Calculated properties

With RPBE on rescaled rev-vdW-DF2 geometries, we obtain for Cl diffusion into the Al-terminated RuAl(100) surface (Cl coverage 1.4 atoms/nm², from the most stable surface site to the most stable subsurface site up to 2.15 Å deep) (remark: not checked against measurements; a lower route may have been missed; the saddle leads to a state with a displaced host atom) an Ea (overall, without ZPE) of 7.75 eV.
With transition-state theory on optB88-vdW//r2SCAN+rVV10, we obtain for the reaction N-[C2H6ClSi]* + Hf(NMe2)4 → N-Hf(NMe2)3* + [C2H6ClSi]NMe2 (Hf(NMe2)4 = tetrakis(dimethylamido)hafnium) at a full inhibitor layer of dichlorodimethylsilane (bound by SiMe2Cl2 + H* → SiC2H6Cl* + HCl; 2.6 per nm²) on amorphous Si3N4, surface groups: 4.3 NH2/nm² + 4.3 NH/nm² (1.16 nm² supercell, gas pressure 10 Pa) (remark: not checked against measurements; from a constrained structure, not a true saddle; its edge-sharing tetrahedra may be unusually reactive; one patch of a glass that a learned potential made; the final products' energy is unknown; the slab has a lower form; with estimated vibrations) a log10 of the net rate per site in s⁻¹ at 150 °C, ignoring competing reactions of -51.6, a log10 of the net rate per site in s⁻¹ at 250 °C, ignoring competing reactions of -43.0 and a log10 of the net rate per site in s⁻¹ at 350 °C, ignoring competing reactions of -37.2.
With r2SCAN meta-GGA, we obtain for a Si dangling bond (backed by two Si and one Ge) near the interface of nitrided SiO2 on Si0.75Ge0.25(110) strained to Si (0.7 Å into the Si0.75Ge0.25 from interface 1) (remark: one site in one model; shallow levels aren't counted) a q(EF = E_VBM), Si0.75Ge0.25 of 0.00 e and a stable charge state for the Fermi level at the Si0.75Ge0.25 conduction band minimum of -1 e.
With PBEsol on r2SCAN+rVV10 geometries, we obtain for rutile-type TiO2 with 2 substitutional Sc on the Ti sublattice and 1 vacancy on the O sublattice per 12-formula-unit cell (lowest-energy configuration found, zero stress, space group Pm, axes of the ideal rutile cell with a ≤ b) (remark: not checked against measurements; the rutile cell can't hold a distortion that may lower it) a mean Born dynamical charge of scandium in the a direction of 4.23 e, a mean Born charge of scandium in the b direction of 4.23 e, a mean Sc Born charge Z* parallel to the c axis of 5.15 e, a mean Born dynamical charge of titanium in the a direction of 5.62 e, a mean Born charge of titanium in the b direction of 5.62 e and a mean Ti Born charge Z* parallel to the c axis of 6.50 e.
Calculations on the etch step (*O)2(*SiF)SiF + HF(g) → (*O)2SiF2 + *SiHF (HF breaking the Si-Si dimer bond; O inserted in two of its back bonds) on (2×1) Si(100) with one fluorine atom chemisorbed on each atom of the surface dimers (periodic slab with a lateral area of 1.18 nm²) with HSE06-D3(BJ)//r2SCAN+rVV10 (remark: its k-points omit Γ, so the gap may be too wide) yield a calculated Eg of the thin slab before reaction, surface states included of 2.03 eV, a vacuum-aligned HOMO level of the starting slab of -7.16 eV, a slab conduction band minimum (CBM) including surface states, relative to vacuum, before reaction of -5.14 eV, a calculated energy gap Eg of the thin slab with its surface states at the transition state of 2.09 eV and a calculated thin-slab energy gap with the products still on the surface, taking surface states into account of 2.06 eV.
Calculations on an In atom (bonded to 4 O and 1 H; to 5 O without the defect; 2.45 Å from the defect) at an O vacancy holding two H (charge 0; as two H on metals; the missing O was bonded to 4 In; nearest metals In at 2.1 Å, In at 2.3 Å, In at 2.3 Å, In at 2.5 Å and Zn at 3.5 Å) in a-InGaZnO4 at a low density of 5.53 g/cm³ with LAK on r2SCAN geometries (remark: such values missed their lab check, which had only other elements; a learned potential made the glass; the structure isn't a minimum in HSE06; the sign means little, as η is near 1) yield a ¹¹⁵In NMR quadrupolar coupling parameter C_Q of -210 MHz.
With r2SCAN molecular dynamics, we obtain for one impact of a neutral 25 eV Ar atom on rearranged form of amorphous SiO2 with F (incident along the normal, aimed at a point 0.1 Å from the middle of the widest gap between the top atoms, on a line that passes 1.84 Å from F 0.5 Å below the top and 1.56 Å from O 1.2 Å below the top, slab at 0 K, depths below the host's highest atom, negative above it) (remark: the total energy wasn't well conserved; one trajectory, not a mean; a learned potential made the glass) a total kinetic energy of the slab atoms after 482.4 fs of 4.64 eV and a total kinetic energy of the slab atoms after 524.4 fs of 4.26 eV.
Calculations on 4-atom Sb cluster on the Mo(110) surface (most stable structure that is 3D or stands on the surface) with r2SCAN+rVV10 yield a shortest Sb-Sb distance in the cluster of 2.63 Å, a nearest-neighbor distance to a surface Mo atom of 2.71 Å, a Bader charge transfer from the cluster to the support (positive when the cluster loses electrons) of -0.76 e, a net spin magnetisation of the cluster by Hirshfeld partitioning of 0.0 Bohr magnetons and an adhesion energy relative to the free cluster frozen in its supported geometry (positive = bound) of 7.96 eV.
With ωB97M-V/SMD//B3LYP-D4, we obtain for the third intermediate in the aqueous cleavage of the Si-Sn bond of SiF3-SnH3 (a cluster model of SiGeSn) by water (3 further explicit waters, in pure water, associative path; at this point: with the bond broken and a new group on the center) an IAO partial charge of the central Si of 2.13 e, a leaving-tin IAO charge of -0.09 e and a Si-O Wiberg bond order (new bond) of 0.87.
Calculations on CF4 adsorption on hydroxylated hexagonal La2O3(0001), OH coverage 10.0 nm⁻² (undissociated, 0.83 molecules/nm²) with rev-vdW-DF2//r2SCAN+rVV10 (remark: not checked against measurements; one of several forms of this termination; the surface is metastable, as it has a lower form) yield an E_slab+ads − E_slab − E_ads,free of -0.17 eV.
With PBE0-D3(BJ)//ωB97X-D3(BJ), we obtain for the gas-phase dissociation TiClBr3 → TiClBr2 + Br (remark: not checked against measurements) a bond dissociation energy (BDE) at 0 K of 3.15 eV.
Calculations on the As(Y) defect in Al3N4Y [Cm, monoclinic] (atomically ordered alloy) with r2SCAN meta-GGA (remark: this charge state isn't settled) yield a Bader charge on As for defect charge state q = +2 of 2.20 e and a Bader charge on As for defect charge state q = 0 of 1.28 e.
Calculations on the gas-phase reaction [AlMe2(NEtMe)]2 → 2 AlMe2(NEtMe) with ωB97M-V//PBE0-D3(BJ) (remark: not checked against measurements) yield a ΔH_diss(298 K) of 234.0 kJ/mol, a Gibbs energy change on reaction at 298 K and 1 bar of 160 kJ/mol, a Gibbs energy change on reaction at 500 K and 1 bar of 114 kJ/mol and a Gibbs energy change on reaction at 700 K and 1 bar of 70 kJ/mol.
Calculations on the intermediate in the aqueous oxidation of the Si-Si bond of Si(SiH3)2(OH)-SiH3 (a cluster model of silicon) by peracetic acid with HF (3 further explicit waters, etchant at 1 mol/L, its parts already together, multistep oxidation; at this point: adduct) with ωB97M-V/SMD//B3LYP-D4 yield a Wiberg bond index of the Si–Si bond to the leaving group of 0.89, an IAO partial charge of the central Si of 0.71 e and a leaving-silicon IAO charge of 0.32 e.
Calculations on wurtzite GaN with Sc on 8.33% of the cation sites (stress-free, one quasi-random Ga44Sc4N48 cell, lowest unconstrained path found for polarization reversal in 48 formula units) with GGA-PBEsol (remark: not checked against measurements) yield a polarization switching barrier of 102.0 meV per formula unit.
Calculations on a full inhibitor layer of methanesulfonic acid (bound by MeSO3H → CH3SO3* + ½ H2) on bare Cu(111) surface (grafting density 5.4 molecules/nm², 1.48 nm² simulation cell) with r2SCAN+rVV10 yield a diameter of the largest hole left once the weakest-bound molecule is removed of 2.4 Å, a fraction of surface area covered by the molecules' vdW spheres of 0.98, a widest opening diameter of 0.8 Å and an average height of each molecule's highest atom above the surface of 4.7 Å.
With r2SCAN meta-GGA, we obtain for interfacial B in the Rh(111)/bcc-Ta(110) coincidence-lattice supercell (solute coverage 1 atom per 0.75 nm², 6:5 coincidence cell, 19.5° rotation, Ta strained -0.4% and -2.4%) (remark: not checked against measurements; an idealized interface, with no sites tried inside the Ta; the host has moments that may be an artifact; the conductor would break within itself first) a free-surface segregation energy from an interstitial site in bulk Rh (negative if bound) (solute on the Ta fracture surface) of 0.12 eV.
Calculations on the (0001) I1 intrinsic stacking fault in OZn [P6_3mc, hexagonal] (εzz = +3% (z ∥ plane normal), enthalpy at the corresponding fixed σzz) with PBEsol on r2SCAN geometries yield a −eΔφ across the fault, going toward the cation face (φ = electrostatic potential) of -0.050 eV.
Calculations on the etch reaction HfF4(s) + 2 HCOOH(g) → HfF2(HCOO)2(g) + 2 HF(g) of HfF4 bulk [C2/c] with HSE06-D3(BJ)//r2SCAN+rVV10 (remark: only r2SCAN+rVV10 has a lab check's verdict) yield an energy of the overall reaction per atom removed of 2.72 eV.
With optB88-vdW//r2SCAN+rVV10, we obtain for the reaction RuO4 → RuO3* + O* at a full inhibitor layer of methanesulfonic acid (bound by MeSO3H → CH3SO3* + ½ H2; 5.7 per nm²) on bare Ru(0001) surface (lateral cell area: 1.57 nm²) (remark: not checked against measurements; includes a rearrangement of the surface; the inhibitors move aside, over an unknown barrier) a final-state energy with products adsorbed, relative to reactants at infinite separation of -1.78 eV.
Calculations on a V_O filled by two H in amorphous In-Zn-O, In:Zn = 1:3 with DD-PBE0 (remark: a learned potential made the glass; not checked against measurements; in r2SCAN it would probably ionise first at some sites; a larger cell would probably lower r2SCAN's barrier at some sites) yield a std. dev. over sites of the min. single-hop barrier height, 2 H on metals → H on metal + OH, q = 0 of 0.32 eV.
With r2SCAN meta-GGA, we obtain for polar orthorhombic (Pca21) HfO2 (clamped to the polar phase's (001) plane at -2% biaxial strain, in its own lowest orientation) (remark: not checked against measurements) an energy above the polar Pca2_1 film of -22.9 meV per formula unit.
With HSE06 hybrid DFT, we obtain for the Cr(Al) defect in wurtzite AlN [P6_3mc, hexagonal] a minimum Cr–N interatomic distance in charge state +2 of 1.78 Å, a Cr off-site displacement, q = +2 of 0.02 Å, a minimum Cr–N interatomic distance in charge state +1 of 1.86 Å, a Cr off-site displacement, q = +1 of 0.04 Å, a minimum Cr–N interatomic distance in charge state 0 of 1.95 Å and a Cr off-site displacement, q = 0 of 0.07 Å.
With r2SCAN on HSE06 geometries, we obtain for N on O's site in HfZrO4 [Pc] (polar orthorhombic phase, Hf and Zr in alternate (001) planes, charge +2, spin 1/2, on the O site with 2 Hf and 1 Zr at a mean 2.11 Å, about C1 symmetry, nucleus: Zr with 6 O at 2.05 to 2.23 Å and 1 N at 2.22 Å, 2.22 Å from the atom with the most spin) (remark: the isotropic part lacks core polarization; in a test radical the isotropic part was over 25% off the all-electron value) an anisotropic component (A∥ − A_iso)/2 of the ⁹¹Zr hyperfine tensor of -0.19 MHz.
With PBEsol ΔSCF on r2SCAN geometries, we obtain for a vacancy of O in cubic Sc2O3 [Ia-3] (charge +2, atom: Sc with 5 O at 1.96 to 2.09 Å, 2.3 Å from the defect) (remark: such values missed their lab check, which had only other elements) a Sc 2p core-level shift relative to the same site in the perfect crystal of 0.39 eV and a Sc 2p BE shift referenced to the mean over Sc sites in the pristine host of 0.46 eV.
Calculations on the electron-impact fragmentation of GaH(AsH3) gas into the cation Ga(AsH3)⁺ and the atomic anion H⁻ with ωB97M-V//ωB97X-D3(BJ) (remark: not checked against measurements) yield a 0 K thermochemical threshold energy of 7.43 eV.
Calculations on wurtzite AlN with 33.3% Lu on the cation sublattice ((0001)-oriented film at -2% biaxial strain, single Al32Lu16N48 special quasirandom structure, monodomain) with DFT-LDA (remark: not checked against measurements) yield a stiffness coefficient C11 of 295 GPa, a stiffness coefficient C12 of 155 GPa, a stiffness coefficient C13 of 138 GPa, a stiffness coefficient C33 of 261 GPa and a stiffness coefficient C44 of 71 GPa.
Calculations on the gas-phase dissociative ionization e⁻ + TeHBr → TeH⁺ + Br + 2 e⁻ with B2GP-PLYP-D3(BJ)//ωB97X-D3(BJ) (remark: not checked against measurements) yield a 0 K thermochemical threshold energy of 10.97 eV.
With r2SCAN+rVV10, we obtain for the reaction Si-O + HBr → Si-Br + H-O of one molecule with one Si-O bond in OSG (SiCOH) with one methyl group per Si atom (modeled as Si22C22O33H66) (attack at the Si of one SiO3C1 unit, 1.63 Å bond taken as typical, leaving O shared by 2 Si with a bridging angle of 148°) (remark: barely checked against measurements; the glass is a bond-switching model; probably about 0.2 eV too low, to judge by coupled cluster on molecules) an energy of the transition state with respect to the separated reactants (free molecule and glass) of 1.20 eV and an Ea (from the molecule's lowest state next to the bond) of 1.45 eV.
With r2SCAN + T-matrix and Boltzmann transport, we obtain for In on Ga's site in zinc-blende GaSb [F-43m] (neutral, 1e20 defects/cm³, 300 K, relaxation-time approximation) (remark: this method missed its lab check) a frequency below which phonons contribute 50% of κL of 1.1 THz and a Λph at 50% cumulative κph of 560 nm.
Calculations on Si2Zr (021) [Cmcm, orthorhombic] (outer planes as cut: Zr/Si/Si/Si at depths of 0.0/0.7/1.0/2.0 Å, axes: 3.7 × 14.8 × 3.7 Å) with r2SCAN+rVV10//rev-vdW-DF2 (remark: not checked against measurements) yield a surface energy per unit area of 2.55 J m⁻².
Calculations on an In atom (bonded to 5 O; 3.85 Å from the defect) at an O vacancy holding two H (charge +2; as one H on metal and a hydroxyl; the missing O was bonded to 4 In; nearest metals In at 2.0 Å, In at 2.3 Å, In at 2.4 Å, In at 3.0 Å and In at 3.7 Å) in amorphous In2O3 with HSE06 on r2SCAN geometries (remark: such values missed their lab check, which had only other elements; a learned potential made the glass) yield a ¹¹⁵In NMR quadrupolar coupling parameter C_Q of -233 MHz.